Computed values

crystal, functional, remark, shortest adatom–Cu bond length at the global-minimum site [Å], "height h at the preferred adsorption site, above the top atom of the clean surface [Å]", atoms-in-molecules (AIM) charge at the lowest-energy site [e], magnitude of the Hirshfeld atomic spin population N↑ − N↓ of the adatom at the minimum-energy site [μ_B]
a single Co adatom on Cu(111) with Pd in a quarter of its top layer, r2SCAN+rVV10, the added element's arrangement is assumed, 2.34, 1.73, 0.25, 2.16